First-principles data

According to rev-vdW-DF2, the reaction Mo((CH3)3CN)2(N(CH3)2)2(g) + 6 AlH3(N(CH3)3)(g) → Mo(s) + 6 AlH2(N(CH3)2)(g) + 4 N(CH3)3(g) + 3 C2H6(g) (remark: this method missed its lab check, putting depositions too far uphill) has an electronic reaction energy of 0.72 eV, a reaction free energy with each gas at 1 bar (200 °C) of -3.82 eV, a reaction free energy with each gas at 1 bar (300 °C) of -4.74 eV and a reaction free energy with each gas at 1 bar (400 °C) of -5.66 eV.
According to RPBE//rev-vdW-DF2, the reaction Ru(EtCp)2(g) + 5/2 (CH3)3CNH2(g) → Ru(s) + 43/4 C2H4(g) + 5/2 HCN(g) (remark: this method missed its lab check, putting depositions too far uphill) has an electronic reaction energy of 9.77 eV, a reaction free energy with each gas at 1 bar (200 °C) of 0.95 eV, a reaction free energy with each gas at 1 bar (300 °C) of -0.68 eV and a reaction free energy with each gas at 1 bar (400 °C) of -2.28 eV.
At the RPBE//rev-vdW-DF2 level, the reaction Rh(EtCp)(CO)2(g) + 5/4 O2(g) → Rh(s) + cyclo[C(CHCH3)CHCHCHCH](g) + 2 CO2(g) + 1/2 H2O(g) (remark: this method missed its lab check, putting depositions too far uphill) shows an electronic reaction energy of -4.90 eV, a reaction free energy with each gas at 1 bar (200 °C) of -5.65 eV, a reaction free energy with each gas at 1 bar (300 °C) of -5.81 eV and a reaction free energy with each gas at 1 bar (400 °C) of -5.96 eV.